[r2SCAN] monoclinic CaSiO3 (C2/c, No. 15): lattice thermal conductivity in its best direction at 300 K by the Boltzmann equation in r2SCAN = 5.67 W/(m K)
[HSE06] tetragonal FeBaO4 (I41/a, No. 88): calculated band gap = 3.0 eV
[vdW-DF3-opt2] NiAs-type ScTe: formation energy = -1.2 eV per atom
[Ziman's formula (on r2SCAN's electron-phonon coupling, with PBEsol's spin-orbit correction)] cubic Be2PtRu (Fm-3m, No. 225): rise of the phonon-limited resistivity with temperature at 300 K in r2SCAN, with any correction for spin-orbit coupling = 0.393 % per K
[r2SCAN+rVV10] MgAlCrS4 (Imma): free path beyond which half of the heat is carried at 300 K by the Boltzmann equation in r2SCAN = 109.7 nm, share of the heat-carrying phonons' scattering that is by four-phonon collisions at 300 K by the Boltzmann equation in r2SCAN = 3.9 %
[r2SCAN] La4N3H (Cmmm): formation energy = -1.3 eV per atom
[r2SCAN+U] delafossite FeCuO2: free path beyond which half of the heat is carried at 300 K by the Boltzmann equation in r2SCAN+U = 76.2 nm, share of the heat-carrying phonons' scattering that is by four-phonon collisions at 300 K by the Boltzmann equation in r2SCAN+U = 20.5 %
[r2SCAN+rVV10] orthorhombic ordered Mg0.5Zn0.5S (Pna21, No. 33), (120) face: surface energy = 0.7 J/m²
[r2SCAN] monoclinic Hf3LiSi3 (C2/m, No. 12), (113) face: work function = 4.2 eV
[r2SCAN] Mn2ScO6 (P-31m): largest atomic moment = 2.31 μB, magnetisation = 0.64 T, size of the spin polarisation at Fermi level = 100 %, lead of parallel spins over the best other order = 23 meV per magnetic atom
[r2SCAN] Nb2BS MAX phase: formation energy = -1.0 eV per atom
[linear response in r2SCAN] tetragonal In2HgCa (I4/mmm, No. 139): electron-phonon coupling λ = 0.67